Simulation summary

Sn at the coincidence interface of Ir(111) with O-terminated α-quartz SiO2(0001), one solute atom per 0.83 nm², matched at 13:4 surface cells, rotated by 13.9°, SiO2 strained by -0.4% and -0.4% by DFT-r2SCAN (remark: this method missed its lab check; an idealized interface, with no sites tried inside the SiO2; the partner has distorted; the fracture surfaces are metastable; the bare oxygen-rich face may have a lower form) → Rice-Wang ΔW$_{sep}$ per solute, solute retained on the cleaved Ir surface (< 0 embrittling) -0.04 eV, Δ(2γ_int), solute on the Ir fracture surface -0.01 J/m2
InGaZnO$_{4}$ in the amorphous state, O atom (bonded to 3 Ga; 3.34 Å from the defect) at interstitial H (charge -1; as a hydroxyl; nearest metals Ga at 2.6 Å, Ga at 2.7 Å, In at 2.9 Å, Ga at 3.0 Å and Ga at 3.4 Å) by LAK on r2SCAN geometries (remark: such values missed their lab check; a learned potential made the glass; metals trap two of the electrons, and in HSE06 such forms are almost never as stable as charge +1; includes a lasting rearrangement of the glass) → ¹⁷O quadrupole coupling C_Q (eQV_zz/h) 5.04 MHz
amorphous In-Ga-Zn oxide (In:Ga:Zn = 2:1:1), O atom (neighbours Ga at 1.90 Å (which has 5 O), In at 2.05 Å (6 O), In at 2.07 Å (6 O)), defect-free, quenched sample 8, 1 eV broadening, energy scale calibrated to ZnO's measured peak by r2SCAN with a full core hole (remark: such values missed their lab check; a learned potential made the glass) → O K-edge onset energy (σ = 0.25 Mb) 531.87 eV, O K-edge absorption centroid position in the 528–548 eV window 538.71 eV, location of the 1st of 2 maxima in the O K-edge absorption cross-section 533.7 eV, E$_{peak}$ (O K-edge XAS, 2nd of 2 peaks) 538.0 eV
the gas-phase oxidative addition Ir(Me-amd)(CO) + CH3OH → IrH(Me-amd)(CH3O)(CO), Me-amd: N,N'-dimethylacetamidinate by PBE0-D3(BJ)//ωB97X-D3(BJ) (remark: the same calculation in ωB97M-V missed its lab check on transition metals' reaction enthalpies) → heat of reaction ΔH at 298 K -130.4 kJ mol⁻¹
gas-phase protolysis Rh(acac)(cod) + (CH3)2NNH2 → Rh(CH3N(CH3)NH)(cod) + Hacac, Hacac: acetylacetone (enol), acac: acetylacetonate, cod: 1,5-cyclooctadiene by transition-state theory with Eckart tunneling on PBE0-D3(BJ)//ωB97X-D3(BJ) (remark: the same calculation in ωB97M-V missed its lab check on rates) → base-10 logarithm of the limiting high-pressure rate constant k$_{∞}$ in cm³ molecule⁻¹ s⁻¹ at 100 °C -27.2, base-10 logarithm of the limiting high-pressure rate constant k$_{∞}$ in cm³ molecule⁻¹ s⁻¹ at 200 °C -24.9, base-10 logarithm of the limiting high-pressure rate constant k$_{∞}$ in cm³ molecule⁻¹ s⁻¹ at 300 °C -23.3, base-10 logarithm of the limiting high-pressure rate constant k$_{∞}$ in cm³ molecule⁻¹ s⁻¹ at 400 °C -22.2
Ge(111), with one H on each top Ge atom, band of the Ge-H stretch of GeH bonded to three Ge (the higher in wavenumber of 2 such; 2 modes per cell) at the reacting site after the step Ge-H* + SiMe3(NMe2) → Ge-SiMe3* + HNMe2, 1.2 nm² cell by rev-vdW-DF2 (remark: the product may have lower forms) → average bond length for the stretching mode 1.557 Å
isolated slab with 6 metal-atom layers built from bulk antipolar Pbca Hf$_{0.5}$Zr$_{0.5}$O$_{2}$ in the (001) orientation, indexed on a 10.0 × 5.2 × 5.1 Å cell, Hf and Zr in alternate planes, bare, doped with 1 Si for Hf per 53 Å² cell, dopants in the second cation layer by r2SCAN+rVV10 (remark: not checked against measurements) → average ECN of Si 4.7, average Si–ligand distance in the first coordination shell 1.725 Å, avg. Si partial charge (Bader) 3.22 e, average change in bond vectors far from the dopants 0.02 Å
alpha-alumina (R$\bar{3}$c), La at the Al position (LaAl), total magnetic moment 2 μB for q = +2 and 1 μB for q = +1 by DFT-r2SCAN (remark: one charge would lose its carrier to a band) → configuration coordinate displacement ΔQ for the +2/+1 transition 1.08 amu^½ Å, largest single-atom relaxation between charge states +2 and +1 0.06 Å
reaction Al(acac)Cl2* → AlCl2* + acac* on Al/Cu-terminated θ-CuAl2(101), acac: acetylacetonate by harmonic transition-state theory on rev-vdW-DF2 (remark: this method missed its lab check on barriers; DFT didn't follow the whole path) → log₁₀ of the forward rate constant k$_{f}$ (s⁻¹) at 200 °C 10.6, log₁₀ of the forward rate constant k$_{f}$ (s⁻¹) at 300 °C 11.4, log₁₀ of the forward rate constant k$_{f}$ (s⁻¹) at 400 °C 11.9, log10 k$_{b}$ (s⁻¹ per site, unit coverages) at 300 °C 12.1, log10 of the reactive uptake coefficient per gas-surface collision at T = 300 °C 0.0
gaseous SiH(OEt)2, name: diethoxohydridosilicon by binary-encounter-Bethe (BEB) theory on G0W0 levels//ωB97X-D3(BJ) (remark: not checked against measurements) → total ionisation cross section σ$_{ion}$ for 8 eV electrons 0.0160 Å², total ionisation cross section σ$_{ion}$ for 10 eV electrons 0.275 Å², total ionisation cross section σ$_{ion}$ for 12 eV electrons 0.675 Å², total ionisation cross section σ$_{ion}$ for 15 eV electrons 2.29 Å², total ionisation cross section σ$_{ion}$ for 20 eV electrons 6.27 Å², total ionisation cross section σ$_{ion}$ for 30 eV electrons 12.3 Å²
reaction Ni(dmap)2* → Ni(CH3N(CH3)CH2C(CH3)O)(dmap)* + H* on Ni/Si-terminated NiSi(111) precovered with 2.6 N(CH3)2 per nm², 1.54 nm² cell, dmap: 1-dimethylamino-2-propoxide by rev-vdW-DF2 (remark: this method missed its lab check on clean surfaces' barriers; the layer rearranges into a higher form than its reference, and a lower one may exist; a lower path, on which other bonds change too, may exist) → forward barrier E$_{a}$,fwd, referenced to the adsorbed reactant 2.17 eV
the reaction Rh(Cp)* + H* → Rh* + CpH* on Rh(100) by optB88-vdW//rev-vdW-DF2 (remark: this method puts whole depositions too far uphill) → ΔE$_{rxn}$ (species adsorbed separately) 0.30 eV
c-silicon, Li-Zn pair (Li$_\text{i}$–Zn$_\text{Si}$), charge 0, spin 1/2, about C1 symmetry, nucleus: Si with 4 Si at 2.36 to 2.37 Å, 3.82 Å from the atom with the most spin by DFT-HSE06 (remark: probably depends on the cell's size; the isotropic part lacks core polarization) → smallest-magnitude principal value of the ²⁹Si hyperfine tensor -5.36 MHz, ²⁹Si A-tensor principal component of second-largest magnitude -5.87 MHz, ²⁹Si principal hyperfine coupling constant of largest magnitude -20.4 MHz
iron interstitial embedded in the layer of an unsupported 1T-PtSe$_{2}$ monolayer by r2SCAN+rVV10 → preferred charge state when the Fermi level lies at the middle of the band gap 0.00 e
boundary diffusion of Cl in hcp Ru along the (11$\bar{2}$1)[1$\bar{1}$00] symmetric tilt boundary by DFT-PBEsol (remark: the same calculation in r2SCAN missed its lab check) → segregation energy referenced to the solute's lowest-energy site in bulk Ru (negative values favor segregation) -1.13 eV
homogeneous gas reaction SiCl(CH$_{3}$)$_{3}$ + NH$_{2}$ → SiCl(CH$_{2}$)(CH$_{3}$)$_{2}$ + NH$_{3}$ (abstraction route) by r2SCAN-D4//ωB97X-D3(BJ) (remark: the same calculation in ωB97M-V missed its lab check on activation energies) → Δ‡H at 298 K (doublet PES, referenced to separated reactants) 11.4 kJ mol⁻¹
cleavage of the Ge–Si bond by HF in water for the Ge(OH)F$_{2}$-SiH$_{3}$ cluster model of SiGe, 3 additional explicit water molecules, 1 M etchant, associative mechanism by ωB97M-V/SMD//B3LYP-D4 (remark: this method missed its lab check; the change with temperature is unreliable; ωB97M-V's barriers for Ge and SiGe are far above those from measured etch rates) → free energy of activation ΔG$_{act}$ (80 °C, max. rise from reactants or any prior minimum) 203.6 kJ mol⁻¹, log10 of the Eyring rate constant per bond (s⁻¹) at 80 °C and 1 M etchant -17.2
2H-molybdenum diselenide (P6$_{3}$/mmc), Pt at the Mo position (PtMo) by r2SCAN+rVV10 with HSE06 band edges (remark: such peaks were too low in GaN) → luminescence peak if a centre of charge 0 captures an electron radiatively 0.55 eV
the reactant complex of the gas-phase ligand exchange TaH3Cp2 + AlCl3 → TaH2Cp2Cl + AlHCl2, singlet by ωB97X-D3(BJ) → distance between the Al and H atoms that become bonded in the reaction 1.67 Å, Mayer bond index of the Al-H bond that the reaction creates 0.37
non-polar orthorhombic (Pbcn) Hf0.5Zr0.5O2 with Al on 12.5% of the cation sites and Mo on 6.25% of the cation sites, stress-free, one quasi-random Hf13Zr13Al4Mo2O64 cell by DFT-PBEsol (remark: not checked against measurements) → energy difference from the polar Pca2_1 phase, E − E(Pca2_1) 3.7 meV per formula unit
an α-In2Se3-type monolayer of Al2SSe2 (Se-Al-S-Al-Se from the bottom), relaxed from a polar start, fourfold metal below and sixfold above by DFT (LDA) (remark: not checked against measurements) → E$_{v}$ vs. top-surface vacuum level -6.609 eV, conduction band edge E$_{c}$ relative to the vacuum level on the upper side -5.117 eV
CH$_{3}$OH on I-precovered Mo(321) (6.3 I/nm²), surface cell area 1.11 nm² by RPBE//rev-vdW-DF2 (remark: the same calculation in rev-vdW-DF2 missed its lab check on clean surfaces) → E$_{ad}$ (negative = bound) 0.00 eV, weakening of adsorption relative to the clean surface (positive if weaker) 0.46 eV
low-cristobalite SiO$_{2}$(101) carrying 4.9 single (Q³) SiOH groups per 100 Å², reaction O-Sn(tBu)(NMe2)2* + NH3 → O-Sn(tBu)(NH2)(NMe2)* + HNMe2 (co-reactant's ligand exchange; following O-H* + Sn(tBu)(NMe2)3 → O-Sn(tBu)(NMe2)2* + HNMe2; the grafted Sn is bonded to one O of the surface), 1.63 nm² supercell by HSE06-D3(BJ)//r2SCAN+rVV10 → slab LUMO energy relative to vacuum after the reaction step (any gaseous product removed) -1.32 eV
amorphous In-Ga-Zn oxide (In:Ga:Zn = 2:3:1), Zn atom (bonded to 5 O; 3.92 Å from the defect) at an O vacancy with one H 6.0 Å away (charge -1; as H on metal; the missing O was bonded to 1 In and 2 Ga; the metals nearest to the vacant site are In at 2.0 Å, Zn at 2.3 Å, Ga at 2.5 Å, Ga at 3.0 Å and In at 3.1 Å) by DFT-r2SCAN (remark: such values missed their lab check; a learned potential made the glass; it may ionize in a larger cell; metals trap two of the electrons, and in HSE06 such forms are almost never as stable as charge +1; the sign means little, as η is near 1) → nuclear quadrupole coupling constant C_Q of ⁶⁷Zn -24.6 MHz, asymmetry parameter of the nuclear quadrupole interaction 0.90
Al$_{7}$GaN$_{8}$ (Cm), interstitial Pt (Pt$_\text{i}$), atomically ordered alloy by DFT-HSE06 (remark: a lower state may be missing; spin-orbit coupling matters here, and is left out; less sure for a partly filled d or f shell; the host's gap may be too narrow; this method missed its lab check) → (4+/3+) transition level above the valence band 0.54 eV, (4+/3+) transition level below the conduction band 4.69 eV
Si etch reaction in which HF(aq) and H$_{3}$O⁺(aq) cleave the Si-Si bond of the model cluster SiH$_{2}$(OH)-SiH$_{3}$, with 3 extra waters treated explicitly, 1 mol L⁻¹ preassembled etchant, via an associative path other than the lowest path identified by ωB97M-V/C-PCM//B3LYP-D4 (remark: this method missed its lab check) → free energy of activation ΔG$_{act}$ (25 °C, max. rise from reactants or any prior minimum) 124.0 kJ mol⁻¹
Rh_6 on OH-covered monoclinic HfO$_{2}$($\bar{1}$11) (terminal OH: 2.3 nm⁻², bridging OH: 2.3 nm⁻²), minimum-energy configuration found, non-reacted with the surface by DFT-PBEsol (remark: the same calculation in r2SCAN+rVV10 missed its lab check; may include a change of the surface itself; a cluster reacted with the surface in this method) → −E$_{form}$ per atom of the adsorbed cluster, relative to isolated adatoms (positive = stable) 1.06 eV
one Na adatom on free-standing monolayer 1H-MoS$_{2}$ with two S vacancies, one per face at the closest possible separation, under 4% biaxial tensile strain, transition-state structure for through-plane migration across the sheet by r2SCAN+rVV10 (remark: the highest hop lies on one face, not in the crossing) → absolute out-of-plane displacement from the sheet mid-plane 2.11 Å, atoms-in-molecules (AIM) charge on Na 0.89 e, minimum Na–S separation 2.91 Å, minimum Na–Mo separation 3.41 Å, sheet deformation energy 2.74 eV
a Si vacancy with added 4 H near the interface of HfO2 on Si(001), 3.1 Å into the Si from interface 1, the upper (001) face of Si against HfO2 by DFT-r2SCAN (remark: one site in one model; includes a wider rearrangement of the stack; not checked against measurements) → energy released on binding 4 free H atoms at constant charge 0 11.83 eV, binding energy relative to 4 free H atoms (positive if bound), Fermi level at the CBM of Si 11.83 eV
A-lanthanum oxide, vacancy-Hf pair (VO–HfLa), charge +3, on the O site with 4 La at 2.37 to 2.45 Å, atom: Hf with 6 O at 2.12 to 2.16 Å, part of the defect by DFT-r2SCAN → Hf Bader charge q (ground state) 2.59 e
Bi$_{3}$SbTe$_{6}$ (R$\bar{3}$m), N at the Te position (NTe), chemically ordered alloy, 6c position with a first shell of 3 Bi at a mean radius of 3.07 Å by DD-RSH-CAM → shortest N–Bi separation, defect charge -1 2.23 Å, distance of the N atom from the lattice site, charge -1 1.01 Å
reaction Co(acac)2* → Co(acac)* + acac* on Si-terminated CoSi2(111) precovered with 2.7 acac per nm², 1.49 nm² cell, acac: acetylacetonate by optB88-vdW//rev-vdW-DF2 (remark: the same calculation in rev-vdW-DF2 missed its lab check on clean surfaces' barriers; the barrier may be far too high, as the path may not begin at the reactant's lowest pose; the layer rearranges into a higher form than its reference, and a lower one may exist; the search may have missed a lower arrangement of the layer; it binds differently on the clean surface) → E$_{TS}$(covered) − E$_{TS}$(clean), both relative to the gas phase 1.89 eV